{"compound": "p(2×2)-O/Ir(111) (0.25 ML, fcc hollow)", "system": "surface Ir atom (bonded to 9 Ir, and to 2 C of the adsorbate; 1.0 Å below the adsorbate-free surface's top heavy atom) beside intact adsorbed hexafluorobutadiene, adsorption density 0.98 nm⁻²", "method": "r²SCAN+rVV10", "remark": "at best metastable, as a reacted form is lower; a bond of the surface opens", "Ir-Ir bond length (min) [angstrom]": 2.70, "longest Ir-Ir bond distance [angstrom]": 2.88, "shortest Ir–C bond length to the adsorbate [angstrom]": 2.10, "distance from Ir to its farthest bonded C neighbour in the adsorbate [angstrom]": 2.21}